First-principles data

When orthorhombic WMnO4 (space group Cmmm, No. 65) is calculated with DFT-HSE06, the calculated E_g is 0.00 eV.

When a sheet of InGaS2 (-0.5% uniaxial strain along a shortest lattice vector) is calculated with PBE0@PBE, the calculated lowest direct bandgap is 3.542 eV.